DFT results

revTPSS gives L12 MnPd3 (space group Pm-3m) a total magnetic moment per atom of 1.16 μ_B/atom.

PBEsol+SOC gives Cd2Mn2SeTe3 (space group P3m1) (remark: not the ground state) a total magnetic moment per atom of 1.25 μ_B/atom.

hybrid DFT (HSE06) gives FeGeN2 (space group P63/mmc) a total magnetic moment per atom of 0.53 μ_B/atom.

DFT (PBEsol) predicts that MnSc2O (space group R3m) has a total magnetic moment per atom of 0.62 μ_B/atom.